DFT-PBEsol run on ordered chalcopyrite zinc tin diphosphide, uniaxial [110] strain of -1.5% (remark: without LO-TO splitting) finished: highest zone-center phonon frequency = 354 cm⁻¹
DFT-r2SCAN run on Mn-Co-Ir-Sn compound MnCoIrSn (Pmmm, orthorhombic) (remark: doubtful: it relaxed to a cell whose proportions differ from the given one's by over 8%; without LO-TO splitting) finished: highest zone-center phonon frequency = 245 cm⁻¹
DFT-PBEsol run on Mo-Pt compound MoPt3 (Pmmn, orthorhombic) finished: formation energy = -0.31 eV per atom
LAK run on titanium vanadium indium carbide TiVInC (P6_3mc, hexagonal) finished: volume = 14.6 Å³ per atom
r2SCAN+D3(BJ)-ATM run on calcium zinc magnesium oxide CaZnMg2O4 (Pmm2, orthorhombic) finished: static dielectric constant = 41.1
DFT-PBEsol run on La2Ga3C (Imm2) finished: volume = 19.9 Å³ per atom
DFT-PBEsol run on Sc2SbBi (P6_3/mmc, hexagonal), pressure: 1 GPa (remark: without LO-TO splitting) finished: highest zone-center phonon frequency = 250 cm⁻¹
DFT-PBEsol run on WNiCu2 (P4mm) finished: density of states within about 0.2 eV of the Fermi level = 0.615 states/eV per atom, mean Fermi velocity = 4.206 10⁵ m/s, shear modulus (Hill average) = 88.75 GPa, Young's modulus (Hill average) = 234.2 GPa, elastic constant C11 = 376.7 GPa, elastic constant C12 = 122.9 GPa